Simulation summary

formula	symmetry	theory	calculated bandgap [eV]
MoNa3O4Cl	P4/nmm	optB88-vdW	4.24